Computed values

With harmonic transition-state theory on RPBE//rev-vdW-DF2, we obtain for the reaction Ru(PhEt)(chd)* → Ru(cyclo[C(CH2CH2)CHCHCHCHCH])(chd)* + H* on Ru(10-15) precovered with 5.9 O per nm² (1.69 nm² cell, PhEt: ethylbenzene, chd: 1,3-cyclohexadiene) (remark: a bond is so stretched that an adsorbate may be little more than its pieces; the layer rearranges into a higher form than its reference, and a lower one may exist; the search may have missed a lower arrangement of the layer; may be too fast, as any rise to the separated fragments isn't counted; the reactant is unbound in this method, so this means little) a log10 of the forward rate constant in s⁻¹ (200 °C) of 5.4, a log10 of the forward rate constant in s⁻¹ (300 °C) of 6.6 and a log10 of the forward rate constant in s⁻¹ (400 °C) of 7.4. Calculations on the recoil ejection of O from the surface of fluorinated rutile GeO2(110), with 5.6 terminal F and 5.6 bridging F per nm² (kick along the outward normal to the O atom, which has 3 O-Ge bonds to the surface and lies 1.85 Å below the highest atom, 1.07 nm² cell at 0 K) with r2SCAN molecular dynamics (remark: not checked against measurements; from the kinematics of one elastic head-on hit from behind, so not a sputtering threshold) yield a minimum He ion energy to give the threshold recoil of 17.1 eV, a minimum Ne ion energy to give the threshold recoil of 11.1 eV, a minimum Ar ion energy to give the threshold recoil of 13.4 eV, a minimum Kr ion energy to give the threshold recoil of 20.4 eV, a minimum Xe ion energy to give the threshold recoil of 28.3 eV and a minimum electron energy to give the threshold recoil of 74.5 keV. Calculations on a S–Zr defect pair (S<sub>O</sub>–Zr<sub>Hf</sub>) in monoclinic HfO<sub>2</sub> (charge +1, spin 1/2, on the O site with 3 Hf at a mean 2.08 Å, about C1 symmetry) with HSE06 hybrid DFT (remark: this charge is never the stable one) yield a net spin on all the Hf atoms of 0.00 electrons, a net spin on all the O atoms of 0.43 electrons, a net spin on all the S atoms of 0.55 electrons and a net spin on all the Zr atoms of 0.02 electrons. With DD-PBE0 on HSE06 geometries, we obtain for a Re dopant on a Zn site in ZnO (charge +3, spin 1, about C3v symmetry, nucleus: Zn with 4 O at 1.90 to 2.23 Å, 3.11 Å from the atom with the most spin, mean of 3 alike) a quadrupole coupling eQVzz/h of ⁶⁷Zn of 44.3 MHz and a net spin on the atom (in its Voronoi cell) of 0.010 electrons. With PBE0-D3(BJ)//ωB97X-D3(BJ), we obtain for the gas-phase ion-pair formation e⁻ + LaCp2H → LaCpH⁺ + Cp⁻ + e⁻ (remark: not checked against measurements) a thermochemical threshold energy at 0 K of 7.45 eV. Calculations on the reaction Cr* + 3 F* + 3 Hhfac(g) → Cr vacancy + Cr(hfac)3(g) + 3 HF(g) at a top Cr atom (originally bonded to 5 F) on fivefold site on the (01-12) surface of CrF<sub>3</sub> (1.27 nm² cell) with r2SCAN+rVV10 (remark: this method missed its lab check on which materials etch; includes a rearrangement of the surface) yield an overall reaction energy per atom removed of 3.40 eV. Calculations on a Pd dopant on an Al site in Al<sub>7</sub>BN<sub>8</sub> in Cm, No. 8 (an ordered alloy, on the 4b site with 4 N neighbours at a mean 1.90 Å) with DD-RSH-CAM yield a zero phonon line (electron capture at charge 0) of 3.31 eV, a relaxation energy (electron capture at charge 0) of 0.79 eV, a mean phonon energy (electron capture at charge 0) of 82 meV, a lower bound on the Huang Rhys factor (electron capture at charge 0) of 9.5, a classical barrier to nonradiative capture (electron capture at charge 0) of 2.02 eV and an emission peak if radiative (electron capture at charge 0) of 2.52 eV. With r2SCAN+rVV10//rev-vdW-DF2, we obtain for AlClI<sub>2</sub> on the Al-terminated (10-11) surface of Ni<sub>2</sub>Al<sub>3</sub> (remark: the same calculation in rev-vdW-DF2 missed its lab check) an adsorption energy (negative if bound) of -2.94 eV and a formation energy (against Al(s), HCl(g), HI(g) and H2(g)) of -5.87 eV. With DD-RSH-CAM, we obtain for an As dopant on an O site in Zn<sub>2</sub>SnO<sub>4</sub> in P4<sub>1</sub>22, No. 91 (on the 8d site with 3 Zn + 1 Sn neighbours at a mean 2.04 Å) (remark: a lower state may be missing; the host's gap may be too wide; this method missed its lab check) a transition level above valence band (+1/0) of 3.36 eV, a transition level below conduction band (+1/0) of 1.42 eV, a transition level above valence band (0/-1) of 3.98 eV and a transition level below conduction band (0/-1) of 0.80 eV. With r2SCAN meta-GGA, we obtain for an Al–Zr defect pair (Al<sub>La</sub>–Zr<sub>La</sub>) in A-La<sub>2</sub>O<sub>3</sub> (charge -1, C1 symmetry, local vibrational mode: the highest of 4 found about its light atoms, mainly a stretch of O-Al) (remark: its lab check passed, but had no case like this) a harmonic wavenumber of 730 cm-1 and a harmonic wavenumber (¹⁸O in place of ¹⁶O at an O 1.77 Å from the defect's Al) of 709 cm-1. With r2SCAN + Landauer transport, we obtain for Ni in place of Si at the (113) twin boundary in C54-phase TiSi<sub>2</sub> (1.4 solute atoms per nm², with a the shortest axis and c the longest) (remark: this method missed its lab check on pure metals' clean boundaries; may not be converged) a specific resistance added to the clean boundary's of 0.15 fΩ m², a specific resistance of 1.82 fΩ m², a mean electron reflection probability of 52.3 % and a Landauer conductance per area of 0.2867 ×10¹⁵ S/m². Calculations on an O atom (bonded to 1 Ga and 2 Zn; 3.27 Å from the defect) at an O vacancy (charge +2; the missing O was bonded to 3 Ga; nearest metals Ga at 1.8 Å, Ga at 1.8 Å, Ga at 2.3 Å, Zn at 3.3 Å and Zn at 3.4 Å) in amorphous GaZnO_x (Ga/Zn = 1/1) with r2SCAN meta-GGA (remark: not checked against measurements; a learned potential made the glass; includes a lasting rearrangement of the glass; without the cell's charged background, about 0.2 eV higher per unit of positive charge; with the core hole its sign may differ) yield an initial-state O 1s binding-energy shift (relative to its element's mean in the defect-free film) of -0.27 eV and an initial-state O 1s binding-energy shift (relative to the same atom without the defect) of -0.08 eV.